First-principles data

PBEsol+DMFT at 600 K gives MnHgMg₆O₈ (space group P4/mmm) (double counting: following, kelvin: 600) a proportion of states on the magnetic ions at the poorer edge of the DMFT band gap, defined as 0 if the gap is absent or set by a broad band of 1 %.
PBEsol+DMFT at 600 K predicts that NdMnO3 (space group Pnma) (double counting: following, kelvin: 600) (remark: 4f levels left out) has a proportion of states on the magnetic ions at the poorer edge of the DMFT band gap, defined as 0 if the gap is absent or set by a broad band of 67 %.
r²SCAN+DMFT at 600 K predicts that YVO3 (space group Pnma) (double counting: following, kelvin: 600) has a proportion of states on the magnetic ions at the poorer edge of the DMFT band gap, defined as 0 if the gap is absent or set by a broad band of 84 %.
r²SCAN+DMFT at 600 K with a fixed double counting gives ThCr2Si2-type Ni₂KSe₂ (double counting: fixed, kelvin: 600) a proportion of states on the magnetic ions at the poorer edge of the DMFT band gap, defined as 0 if the gap is absent or set by a broad band of 0.00 %.
r²SCAN+DMFT at 600 K with a fixed double counting gives Al₃Fe₄Si (space group P4/mmm) (double counting: fixed, kelvin: 600) a proportion of states on the magnetic ions at the poorer edge of the DMFT band gap, defined as 0 if the gap is absent or set by a broad band of 0.00 %.
r²SCAN+DMFT at 600 K with a fixed double counting gives Cr₄Mo (space group I4/m) (double counting: fixed, kelvin: 600) a proportion of states on the magnetic ions at the poorer edge of the DMFT band gap, defined as 0 if the gap is absent or set by a broad band of 0.00 %.
r²SCAN+DMFT at 600 K with U = 5.9 eV and a fixed double counting gives MoV₃O₆ (space group R3) (u: 5.9, double counting: fixed, kelvin: 600) a proportion of states on the magnetic ions at the poorer edge of the DMFT band gap, defined as 0 if the gap is absent or set by a broad band of 0.00 %.
r²SCAN+DMFT at 600 K with a fixed double counting predicts that V₂In₂O₇ (space group C2/m) (double counting: fixed, kelvin: 600) has a proportion of states on the magnetic ions at the poorer edge of the DMFT band gap, defined as 0 if the gap is absent or set by a broad band of 0.00 %.
r²SCAN+DMFT at 600 K predicts that Ru₂Ba₃O₉ (space group R-3c) (double counting: following, kelvin: 600) has a proportion of states on the magnetic ions at the poorer edge of the DMFT band gap, defined as 0 if the gap is absent or set by a broad band of 0.00 %.
r²SCAN+DMFT at 600 K predicts that V₂TiLi₂O₆ (space group C2/m) (double counting: following, kelvin: 600) has a proportion of states on the magnetic ions at the poorer edge of the DMFT band gap, defined as 0 if the gap is absent or set by a broad band of 47 %.
r²SCAN+DMFT at 600 K gives NiTaO4 (space group I41md) (double counting: following, kelvin: 600) a proportion of states on the magnetic ions at the poorer edge of the DMFT band gap, defined as 0 if the gap is absent or set by a broad band of 0.00 %.
r²SCAN+DMFT at 600 K predicts that Na2CrF4 (space group P21/c) (double counting: following, kelvin: 600) has a proportion of states on the magnetic ions at the poorer edge of the DMFT band gap, defined as 0 if the gap is absent or set by a broad band of 87 %.
PBEsol+DMFT at 600 K gives MnNbCl6 (space group P-31c) (double counting: following, kelvin: 600) a proportion of states on the magnetic ions at the poorer edge of the DMFT band gap, defined as 0 if the gap is absent or set by a broad band of 0.00 %.